Relaxed structures from a DFT study of In on Ga's site at the Ga core of the Lomer edge dislocation in GaP (F-43m)

They can include metastable forms and reference structures, such as a clean host or a free molecule. Learned potentials proposed many of the starting structures, and made any amorphous part.

The defect in the dipole's cell (Ga279InP280), relaxed in r2SCAN:
560
Lattice="19.1433 -19.3605 -1.9294 19.1434 19.3605 1.9258 0 0 15.4207" pbc="T T T"
Ga 19.168 -17.302 -0.002
P 17.364 -15.869 -0.002
P 21.182 -15.922 -0.002
Ga 19.652 -11.772 -0.002
Ga 23.485 -11.803 -0.004
Ga 15.906 -11.67 -0.001
Ga 12.145 -11.506 -0.001
P 21.587 -10.386 -0.003
P 25.476 -10.438 -0.011
P 10.207 -10.254 -0.001
P 14.076 -10.261 -0.001
P 17.818 -10.336 -0.001
Ga 8.295 -6.415 -0.001
Ga 12.119 -6.415 -0.001
Ga 15.871 -6.31 -0.001
Ga 19.591 -6.221 -0.002
Ga 23.447 -6.205 -0.003
Ga 27.378 -6.124 -0.003
Ga 31.324 -6.124 -0.003
P 10.207 -5.162 -0.001
P 6.459 -5.025 -0.001
P 13.955 -5.025 -0.001
P 17.657 -4.841 -0.002
P 21.466 -4.825 -0.002
P 25.354 -4.769 -0.003
P 33.348 -4.769 -0.003
P 29.351 -4.655 -0.003
Ga 8.995 -1.192 -0.004
Ga 11.419 -1.192 -0.004
Ga 5.314 -0.8 -0.006
Ga 15.099 -0.8 -0.007
Ga 1.467 -0.715 0
Ga 18.947 -0.715 -0.002
Ga 22.831 -0.67 -0.002
Ga 35.87 -0.669 -0.003
Ga 26.782 -0.575 -0.002
Ga 31.92 -0.575 -0.003
P 10.207 2.873 1.817
P 18.787 -18.648 1.926
Ga 21.381 -14.553 1.925
Ga 17.577 -14.508 1.926
P 23.38 -13.198 1.925
P 19.532 -13.139 1.926
P 15.832 -12.994 1.927
Ga 10.207 -8.964 1.927
Ga 14.067 -8.967 1.927
Ga 17.822 -8.996 1.926
Ga 21.595 -8.997 1.926
Ga 25.479 -9.017 1.926
Ga 29.351 -9.03 1.925
P 8.273 -7.704 1.927
P 12.141 -7.704 1.927
P 15.946 -7.625 1.927
P 19.688 -7.59 1.926
P 23.525 -7.608 1.925
P 27.416 -7.56 1.925
Ga 10.207 -3.883 1.926
Ga 6.577 -3.716 1.926
Ga 13.837 -3.716 1.926
Ga 17.465 -3.484 1.926
Ga 21.283 -3.451 1.926
Ga 25.222 -3.371 1.925
Ga 33.48 -3.371 1.925
Ga 29.351 -3.223 1.925
P 8.451 -2.43 1.925
P 11.963 -2.43 1.925
P 4.916 -2.131 1.927
P 15.498 -2.131 1.926
P 19.284 -2.065 1.926
P 23.143 -2.032 1.926
P 35.558 -2.032 1.925
P 27.152 -1.927 1.925
P 31.55 -1.927 1.925
Ga 7.848 1.803 1.907
Ga 12.567 1.802 1.907
Ga 3.885 2.011 1.927
Ga 16.529 2.011 1.926
Ga 20.39 2.058 1.925
Ga 24.176 2.118 1.926
Ga 34.527 2.119 1.924
Ga 27.702 2.575 1.925
Ga 31.001 2.575 1.925
P 5.991 3.327 1.927
P 14.423 3.326 1.926
P 18.376 3.439 1.926
P 22.194 3.491 1.926
P 25.759 3.77 1.925
P 32.944 3.771 1.925
P 29.351 4.121 1.925
Ga 8.246 7.443 1.913
Ga 12.168 7.443 1.912
Ga 16.073 7.557 1.924
Ga 19.906 7.588 1.926
Ga 23.652 7.69 1.926
Ga 27.413 7.854 1.925
P 10.207 8.886 1.926
P 14.082 8.922 1.918
P 17.97 8.974 1.926
P 21.74 9.024 1.926
P 25.481 9.099 1.926
Ga 19.966 13.139 1.926
Ga 23.687 13.05 1.925
Ga 16.111 13.155 1.926
P 18.091 14.535 1.926
P 21.9 14.519 1.926
Ga 19.168 -17.302 3.854
P 17.364 -15.869 3.854
P 21.182 -15.922 3.853
Ga 19.652 -11.772 3.854
Ga 23.485 -11.803 3.855
Ga 15.906 -11.67 3.854
Ga 12.145 -11.506 3.854
P 21.587 -10.386 3.854
P 25.476 -10.438 3.862
P 10.207 -10.254 3.855
P 14.076 -10.26 3.854
P 17.817 -10.336 3.854
Ga 8.295 -6.414 3.855
Ga 12.119 -6.414 3.854
Ga 15.87 -6.309 3.854
Ga 19.591 -6.221 3.854
Ga 23.447 -6.205 3.854
Ga 27.378 -6.124 3.854
Ga 31.324 -6.124 3.853
P 10.207 -5.161 3.854
P 6.46 -5.024 3.855
P 13.954 -5.024 3.854
P 17.657 -4.841 3.854
P 21.466 -4.825 3.854
P 25.354 -4.769 3.853
P 33.348 -4.769 3.853
P 29.351 -4.655 3.853
Ga 8.996 -1.193 3.854
Ga 11.418 -1.194 3.854
Ga 5.323 -0.794 3.855
Ga 15.091 -0.794 3.854
Ga 1.469 -0.714 3.855
Ga 18.945 -0.714 3.854
Ga 22.83 -0.67 3.853
Ga 35.871 -0.669 3.852
Ga 26.781 -0.575 3.853
Ga 31.92 -0.575 3.853
P 7.423 0.509 3.854
P 12.99 0.509 3.854
P 3.519 0.665 3.855
P 16.895 0.665 3.853
P 20.77 0.712 3.853
P 24.657 0.785 3.853
P 34.045 0.786 3.852
P 28.231 1.294 3.853
P 30.471 1.295 3.853
In 10.207 4.436 3.856
Ga 6.115 4.719 3.854
Ga 14.299 4.719 3.854
Ga 18.177 4.807 3.854
Ga 21.982 4.852 3.854
Ga 25.662 5.092 3.853
Ga 33.04 5.093 3.852
Ga 29.351 5.367 3.853
P 8.146 6.048 3.855
P 12.268 6.047 3.854
P 16.178 6.162 3.854
P 20.026 6.221 3.854
P 23.726 6.366 3.853
P 27.419 6.572 3.853
P 31.283 6.572 3.853
Ga 14.079 10.343 3.855
Ga 17.963 10.363 3.854
Ga 21.736 10.364 3.853
Ga 25.49 10.393 3.853
P 23.612 11.735 3.853
P 12.142 11.8 3.854
P 16.032 11.752 3.854
P 19.87 11.77 3.854
Ga 18.274 15.91 3.854
Ga 22.092 15.876 3.854
P 20.274 17.296 3.854
P 18.786 -18.648 5.782
Ga 21.395 -14.554 5.78
Ga 17.582 -14.508 5.781
P 23.405 -13.202 5.781
P 19.542 -13.14 5.781
P 15.836 -12.995 5.782
Ga 10.207 -8.964 5.782
Ga 14.067 -8.967 5.782
Ga 17.822 -8.996 5.782
Ga 21.595 -8.996 5.782
Ga 25.476 -9.013 5.787
Ga 29.351 -9.031 5.781
P 8.273 -7.705 5.782
P 12.141 -7.704 5.782
P 15.946 -7.625 5.782
P 19.688 -7.59 5.781
P 23.524 -7.605 5.784
P 27.416 -7.56 5.782
Ga 10.207 -3.883 5.783
Ga 6.577 -3.716 5.783
Ga 13.837 -3.716 5.782
Ga 17.465 -3.484 5.781
Ga 21.284 -3.451 5.781
Ga 25.222 -3.371 5.781
Ga 33.48 -3.371 5.781
Ga 29.351 -3.223 5.781
P 8.451 -2.43 5.783
P 11.963 -2.43 5.783
P 4.916 -2.131 5.783
P 15.498 -2.131 5.782
P 19.284 -2.065 5.781
P 23.143 -2.032 5.781
P 35.558 -2.032 5.78
P 27.152 -1.927 5.781
P 31.55 -1.927 5.78
Ga 7.845 1.802 5.802
Ga 12.568 1.803 5.801
Ga 3.885 2.011 5.783
Ga 16.53 2.011 5.782
Ga 20.39 2.058 5.781
Ga 24.176 2.118 5.781
Ga 34.526 2.119 5.78
Ga 27.701 2.574 5.78
Ga 31.001 2.575 5.781
P 5.99 3.327 5.782
P 14.423 3.327 5.782
P 18.376 3.439 5.782
P 22.194 3.491 5.781
P 25.759 3.77 5.781
P 32.943 3.771 5.78
P 29.351 4.121 5.78
Ga 8.246 7.443 5.796
Ga 12.168 7.443 5.796
Ga 16.072 7.557 5.784
Ga 19.906 7.588 5.782
Ga 23.652 7.69 5.781
Ga 27.413 7.854 5.781
P 10.207 8.886 5.784
P 14.082 8.923 5.791
P 17.971 8.974 5.783
P 21.741 9.024 5.781
P 25.482 9.1 5.781
Ga 19.966 13.139 5.782
Ga 23.687 13.051 5.781
Ga 16.111 13.155 5.783
P 18.091 14.535 5.782
P 21.9 14.519 5.781
P 10.207 2.872 5.892
Ga 19.169 -17.302 7.709
P 17.365 -15.868 7.709
P 21.183 -15.92 7.708
Ga 19.656 -11.772 7.709
Ga 23.492 -11.805 7.708
Ga 15.908 -11.67 7.709
Ga 12.146 -11.506 7.709
P 25.491 -10.455 7.708
P 21.592 -10.388 7.708
P 10.207 -10.255 7.709
P 14.077 -10.261 7.709
P 17.82 -10.337 7.709
Ga 8.295 -6.415 7.71
Ga 12.119 -6.415 7.709
Ga 15.871 -6.31 7.709
Ga 19.591 -6.221 7.709
Ga 23.446 -6.204 7.711
Ga 27.378 -6.124 7.709
Ga 31.323 -6.124 7.709
P 10.207 -5.162 7.71
P 6.459 -5.025 7.71
P 13.955 -5.025 7.71
P 17.657 -4.841 7.709
P 21.466 -4.825 7.71
P 25.354 -4.769 7.709
P 33.348 -4.769 7.709
P 29.351 -4.654 7.709
Ga 8.995 -1.192 7.712
Ga 11.418 -1.192 7.712
Ga 5.315 -0.8 7.716
Ga 15.099 -0.8 7.714
Ga 1.467 -0.714 7.711
Ga 18.947 -0.714 7.709
Ga 22.831 -0.669 7.709
Ga 35.871 -0.669 7.707
Ga 26.782 -0.575 7.708
Ga 31.92 -0.574 7.708
P 7.409 0.498 7.724
P 13.005 0.498 7.723
P 3.516 0.664 7.711
P 16.898 0.664 7.709
P 20.772 0.712 7.709
P 24.657 0.785 7.709
P 34.045 0.786 7.707
P 28.231 1.294 7.708
P 30.471 1.295 7.708
Ga 10.207 4.434 7.732
Ga 6.151 4.713 7.709
Ga 14.264 4.713 7.708
Ga 18.163 4.807 7.709
Ga 21.976 4.852 7.709
Ga 25.66 5.092 7.708
Ga 33.042 5.093 7.708
Ga 29.351 5.367 7.708
P 8.248 5.968 7.707
P 12.166 5.968 7.707
P 16.153 6.158 7.709
P 20.016 6.22 7.709
P 23.722 6.365 7.708
P 27.418 6.572 7.708
P 31.284 6.572 7.708
Ga 14.083 10.347 7.716
Ga 17.963 10.363 7.711
Ga 21.736 10.364 7.709
Ga 25.49 10.393 7.708
P 23.612 11.735 7.708
P 12.142 11.8 7.711
P 16.034 11.755 7.713
P 19.87 11.77 7.709
Ga 18.274 15.91 7.709
Ga 22.092 15.876 7.709
P 20.274 17.296 7.709
P 18.787 -18.648 9.637
Ga 21.396 -14.553 9.636
Ga 17.583 -14.508 9.636
P 23.406 -13.202 9.636
P 19.543 -13.14 9.636
P 15.836 -12.995 9.637
Ga 10.207 -8.964 9.637
Ga 14.068 -8.968 9.636
Ga 17.823 -8.997 9.636
Ga 21.598 -8.998 9.636
Ga 25.484 -9.025 9.636
P 8.272 -7.706 9.637
P 12.142 -7.706 9.636
P 15.947 -7.626 9.636
P 19.69 -7.591 9.636
P 23.53 -7.612 9.636
P 27.417 -7.563 9.636
Ga 10.207 -3.885 9.639
Ga 6.576 -3.718 9.638
Ga 13.838 -3.718 9.637
Ga 17.467 -3.486 9.638
Ga 21.283 -3.45 9.636
Ga 25.222 -3.37 9.636
Ga 33.479 -3.371 9.635
Ga 29.351 -3.222 9.636
P 8.451 -2.433 9.639
P 11.963 -2.433 9.639
P 4.913 -2.135 9.641
P 15.5 -2.135 9.64
P 19.284 -2.064 9.637
P 23.144 -2.032 9.636
P 35.557 -2.032 9.635
P 27.152 -1.926 9.636
P 31.55 -1.926 9.635
Ga 7.854 1.828 9.642
Ga 12.56 1.828 9.641
Ga 3.884 2.011 9.638
Ga 16.53 2.011 9.636
Ga 20.389 2.059 9.636
Ga 24.175 2.119 9.636
Ga 34.527 2.119 9.635
Ga 27.701 2.575 9.636
Ga 31.001 2.575 9.636
P 5.988 3.33 9.637
P 14.426 3.33 9.637
P 18.374 3.44 9.637
P 22.193 3.492 9.636
P 25.758 3.771 9.636
P 32.944 3.771 9.635
P 29.351 4.121 9.636
Ga 8.268 7.414 9.636
Ga 12.147 7.414 9.636
Ga 16.065 7.555 9.637
Ga 19.903 7.588 9.636
Ga 23.65 7.69 9.636
Ga 27.412 7.854 9.636
P 10.207 8.882 9.637
P 14.067 8.905 9.637
P 17.966 8.971 9.637
P 21.738 9.023 9.636
P 25.48 9.099 9.636
Ga 19.966 13.139 9.637
Ga 23.687 13.05 9.636
Ga 16.112 13.156 9.64
P 18.092 14.536 9.638
P 21.9 14.519 9.637
P 10.207 2.98 9.655
Ga 19.169 -17.302 11.564
P 17.365 -15.868 11.564
P 21.183 -15.92 11.564
Ga 19.656 -11.772 11.564
Ga 23.492 -11.805 11.563
Ga 15.908 -11.67 11.564
Ga 12.146 -11.506 11.565
P 25.491 -10.455 11.564
P 21.592 -10.388 11.563
P 10.207 -10.255 11.565
P 14.077 -10.261 11.564
P 17.82 -10.337 11.564
Ga 8.294 -6.417 11.565
Ga 12.12 -6.417 11.564
Ga 15.872 -6.311 11.564
Ga 19.593 -6.223 11.563
Ga 23.447 -6.204 11.561
Ga 27.378 -6.124 11.562
Ga 31.323 -6.125 11.562
P 10.207 -5.165 11.565
P 6.459 -5.027 11.565
P 13.955 -5.027 11.564
P 17.659 -4.844 11.564
P 21.467 -4.825 11.562
P 25.354 -4.769 11.562
P 33.347 -4.769 11.562
P 29.351 -4.655 11.562
Ga 8.996 -1.192 11.565
Ga 11.418 -1.192 11.565
Ga 5.321 -0.795 11.566
Ga 15.093 -0.794 11.564
Ga 1.469 -0.714 11.566
Ga 18.945 -0.714 11.564
Ga 22.83 -0.669 11.564
Ga 35.871 -0.669 11.563
Ga 26.781 -0.574 11.563
Ga 31.92 -0.574 11.563
P 7.422 0.509 11.565
P 12.992 0.509 11.565
P 3.518 0.665 11.566
P 16.896 0.665 11.564
P 20.77 0.713 11.564
P 24.657 0.785 11.564
P 34.045 0.786 11.562
P 28.231 1.294 11.563
P 30.471 1.295 11.563
Ga 10.207 4.45 11.565
Ga 6.151 4.714 11.565
Ga 14.264 4.713 11.565
Ga 18.162 4.807 11.564
Ga 21.975 4.852 11.564
Ga 25.659 5.093 11.563
Ga 33.042 5.093 11.563
Ga 29.351 5.368 11.563
P 8.247 5.97 11.565
P 12.167 5.97 11.565
P 16.152 6.158 11.564
P 20.015 6.22 11.564
P 23.722 6.365 11.563
P 27.418 6.572 11.563
P 31.284 6.572 11.563
Ga 10.207 10.326 11.565
Ga 14.074 10.335 11.565
Ga 17.96 10.361 11.564
Ga 21.734 10.363 11.563
Ga 25.489 10.392 11.563
P 16.028 11.748 11.565
P 23.61 11.734 11.563
P 12.141 11.798 11.565
P 19.867 11.769 11.564
Ga 18.275 15.911 11.565
Ga 22.09 15.874 11.565
P 20.274 17.296 11.564
P 18.786 -18.648 13.491
Ga 21.395 -14.554 13.492
Ga 17.582 -14.508 13.492
P 23.405 -13.202 13.491
P 19.542 -13.14 13.491
P 15.836 -12.995 13.492
Ga 10.207 -8.964 13.492
Ga 14.068 -8.968 13.492
Ga 17.822 -8.997 13.491
Ga 21.595 -8.997 13.49
Ga 25.476 -9.014 13.484
Ga 29.351 -9.031 13.49
P 8.273 -7.706 13.493
P 12.141 -7.706 13.492
P 15.946 -7.626 13.492
P 19.688 -7.59 13.491
P 23.524 -7.606 13.488
P 27.416 -7.56 13.489
Ga 10.207 -3.885 13.491
Ga 6.576 -3.718 13.492
Ga 13.838 -3.718 13.491
Ga 17.468 -3.487 13.49
Ga 21.284 -3.451 13.491
Ga 25.222 -3.371 13.49
Ga 33.479 -3.372 13.49
Ga 29.351 -3.223 13.49
P 8.451 -2.433 13.491
P 11.962 -2.433 13.491
P 4.913 -2.135 13.49
P 15.501 -2.135 13.488
P 19.285 -2.065 13.491
P 23.144 -2.032 13.491
P 35.557 -2.032 13.49
P 27.152 -1.927 13.491
P 31.55 -1.927 13.49
Ga 7.854 1.828 13.489
Ga 12.561 1.828 13.488
Ga 3.884 2.011 13.494
Ga 16.53 2.011 13.492
Ga 20.389 2.059 13.491
Ga 24.175 2.118 13.491
Ga 34.527 2.119 13.49
Ga 27.701 2.575 13.491
Ga 31.001 2.576 13.491
P 10.207 2.979 13.474
P 5.988 3.33 13.493
P 14.426 3.329 13.492
P 18.375 3.44 13.492
P 22.193 3.492 13.492
P 25.758 3.771 13.491
P 32.944 3.772 13.49
P 29.351 4.121 13.491
Ga 8.268 7.414 13.494
Ga 12.146 7.414 13.494
Ga 16.065 7.555 13.492
Ga 19.903 7.588 13.492
Ga 23.65 7.69 13.491
Ga 27.412 7.854 13.491
P 10.207 8.882 13.493
P 14.067 8.905 13.493
P 17.965 8.971 13.492
P 21.738 9.023 13.491
P 25.48 9.099 13.491
Ga 23.686 13.049 13.491
Ga 19.965 13.137 13.491
Ga 16.111 13.156 13.49
P 18.091 14.535 13.491
P 21.898 14.516 13.491
P 7.409 0.497 15.406
P 13.005 0.497 15.405
P 3.516 0.664 15.421
P 16.898 0.664 15.419
P 20.772 0.712 15.419
P 24.657 0.785 15.419
P 34.044 0.786 15.417
P 28.231 1.294 15.418
P 30.471 1.295 15.418
Ga 10.207 4.434 15.396
Ga 6.151 4.713 15.421
Ga 14.264 4.713 15.421
Ga 18.163 4.807 15.42
Ga 21.976 4.852 15.419
Ga 25.66 5.093 15.419
Ga 33.042 5.093 15.418
Ga 29.351 5.368 15.418
P 8.248 5.968 15.423
P 12.166 5.967 15.423
P 16.153 6.158 15.42
P 20.016 6.22 15.419
P 23.722 6.365 15.419
P 27.418 6.572 15.419
P 31.284 6.572 15.418
Ga 14.082 10.347 15.413
Ga 17.963 10.363 15.419
Ga 21.736 10.364 15.419
Ga 25.49 10.392 15.419
P 23.611 11.735 15.419
P 12.142 11.8 15.419
P 16.034 11.754 15.417
P 19.869 11.77 15.419
Ga 18.273 15.909 15.419
Ga 22.09 15.874 15.418
P 20.273 17.295 15.419
